Q: What does optB86b-vdW on r²SCAN geometries give for Pt on C's site in TiC (Fm-3m) (remark: not checked against measurements)?
A: The solution energy (against bulk Pt and diamond) is 4.74 eV.

Q: What does G0W0@r²SCAN + r²SCAN relaxation energies give for Au on Si's site in 4H-SiC (P63mc) (on the 2b site with 4 C neighbours at a mean 1.89 Å) (remark: spin-orbit coupling matters here, and is left out; less sure for a partly filled d or f shell; an unsure finite-size correction; the host's gap may be too narrow; not converged with the cell's size; not checked against measurements)?
A: The transition level above valence band (-2/-3) is 2.82 eV.

Task: estimate the r²SCAN on r²SCAN+rVV10 geometries result for an O atom (bonded to O, and to Si of the surface) of intact adsorbed O3 on NH2/NH-terminated a-Si3N4 (4.3 NH2 nm⁻², 4.3 NH nm⁻²) (surface coverage 0.86 nm⁻²) (remark: one small patch, and a learned potential made the glass; the surface is metastable, as it has a lower form; at best metastable, as a reacted form is lower).
Answer: Bader charge of O (ground state) -0.69 e

Task: estimate the r²SCAN+rVV10 result for MoCl5 adsorbed on hydroxylated rutile SnO2(110), with 4.7 terminal OH and 4.7 bridging OH per nm² (coverage 0.78 per nm², intact).
Answer: net Bader charge on the adsorbate -0.17 e, vacuum level shift on adsorption 0.70 eV and magnitude of the adsorbate's Hirshfeld spin moment 0.98 μB

Q: What does r²SCAN+rVV10//rev-vdW-DF2 give for TaP (I41md, #109) (remark: not checked against measurements)?
A: The harmonic enthalpy of formation at 298 K (from solid Ta and black phosphorus) is -1.043 eV/atom.

Task: estimate the r²SCAN+rVV10 result for W(110) + 4.7 Cl/nm² (adsorbed on the bare surface) (simulation cell with a 0.85 nm² cross-section parallel to the surface).
Answer: mean Bader charge before the modification (surface W bonded to 1 Cl of the added atoms) -0.07 e, mean Bader charge after the modification (surface W bonded to 1 Cl of the added atoms) 0.15 e, mean length of the intact back bonds to W before the modification (surface W bonded to 1 Cl of the added atoms) 2.717 Å and mean length of the intact back bonds to W after the modification (surface W bonded to 1 Cl of the added atoms) 2.723 Å

Q: What does optB88-vdW//rev-vdW-DF2 give for the reaction Ti(N(CH3)2)4* → Ti(CH3NCH2)(N(CH3)2)3* + H* on Si-terminated C54-TiSi2(111) precovered with 8.8 Si per nm² (1.82 nm² cell) (remark: the same calculation in rev-vdW-DF2 missed its lab check on clean surfaces' barriers; the barrier may be far too high, as the path may not begin at the reactant's lowest pose; the search may have missed a lower arrangement of the layer; the clean surface was searched harder than the layer; it binds differently on the clean surface)?
A: The energy of the transition state less that on the clean surface, both relative to the gas is 0.13 eV.

Q: What does r²SCAN give for an O atom (bonded to 2 Ga and 1 Zn; 3.87 Å from the defect) at interstitial H (charge +1; as a hydroxyl; nearest metals Zn at 2.4 Å, Zn at 2.5 Å, In at 2.7 Å, Ga at 2.7 Å and Zn at 2.8 Å) in amorphous InGaZnO4 (cooled at 3 K/ps) (remark: such values missed their lab check; a learned potential made the glass; includes a lasting rearrangement of the glass)?
A: The quadrupole coupling C_Q of ¹⁷O is 3.79 MHz and the field-gradient asymmetry η is 0.75.

Task: estimate the HSE06 ΔSCF on r²SCAN+rVV10 geometries result for a Si atom (in C3H9Si; bonded to 3 C, and to O of the surface) of the adsorbed product of the step SiMe3(NMe2) → SiMe3* + NMe2* on bare wurtzite ZnO(10-10) (coverage 0.75 per nm²) (remark: its lab check passed, but had no case like this; the product may have lower forms).
Answer: core-level Si 2p3/2 binding energy (from the vacuum level of the adsorbate-free surface, calibrated to one measured line) 106.39 eV

Q: What does r²SCAN give for an added C atom (bonded to 1 N at 1.34 Å, 2 Ti at 1.94 to 2.11 Å and 1 Zr at 2.38 Å; 0.8 Å outside the electrode's outer plane) at C on O's site (0.8 Å outside the electrode's outer plane) in a stack of (010)-oriented monoclinic ZrO2 between two (001)-oriented TiN electrodes with O added at an areal density of 5.5 nm⁻² (remark: one small model of the interface; includes a wider rearrangement of the stack; atoms move off their sites)?
A: The Bader charge of C (ground state) is -0.36 e.

Q: What does ωB97M-V//r²SCAN+rVV10 give for the etch step *Zn + *SH + HBr(g) → *Zn-Br + H2S(g) (HBr turning SH into H2S) on zinc-blende ZnS(110), with one H2S for each top Zn, a third of them split into SH and H (simulation cell with a 1.22 nm² cross-section parallel to the surface) (remark: not checked against measurements; the reference surface relaxed to a lower form)?
A: The adsorption energy before reaction (negative if bound) is -0.28 eV, the reaction energy (from the separated reactants to the separated products) is -0.61 eV and the reaction energy (from the separated reactants to the separated products, at the best site found) is -0.63 eV.

Task: estimate the rev-vdW-DF2 result for Zn_ad on Ir(111) (remark: this method missed its lab check).
Answer: adsorption energy (negative if bound) -1.74 eV and formation energy (against Zn(s)) -0.64 eV

Task: estimate the ωB97M-V/SMD//B3LYP-D4 with 12 explicit outer waters result for the aqueous half-reaction [Fe(NO3)(H2O)5]²⁺ + e⁻ ⇌ [Fe(NO3)(H2O)5]⁺ (ligand, in any protonation state: nitrate) (remark: the method's mean absolute error on like measurements is 0.19 V).
Answer: standard reduction potential vs SHE 0.99 V

Q: What does harmonic transition-state theory on rev-vdW-DF2 give for the reaction AlH3(N(CH3)3)* → AlH3* + N(CH3)3* on Al/Ni-terminated NiAl(110) precovered with 3.2 CH2CHCH2 per nm² (0.94 nm² cell) (remark: this method missed its lab check on clean surfaces' barriers; only an estimate, as no saddle converged; may be too fast, as any rise to the separated fragments isn't counted)?
A: The log10 of the forward rate constant in s⁻¹ (200 °C) is 9.1, the log10 of the forward rate constant in s⁻¹ (300 °C) is 9.9, the log10 of the forward rate constant in s⁻¹ (400 °C) is 10.5 and the log10 of the reaction probability per collision from the gas (300 °C, if the layer doesn't block it) is 0.0.

Q: What does PBEsol on r²SCAN geometries give for the coherent twin boundary on (111) in Al (Fm-3m) (under 3% compressive strain along the plane's normal, counting the work against that constant stress) (remark: not checked against measurements)?
A: The fault energy is 67.8 mJ/m².

Q: What does rev-vdW-DF2 give for NH2 on Cp-precovered Rh(111) (1.3 Cp/nm²) (1.57 nm² of surface per periodic cell) (remark: this method missed its lab check on clean surfaces; the clean surface's cell may differ in width)?
A: The change in adsorption energy from the clean surface (positive if weaker) is 0.09 eV.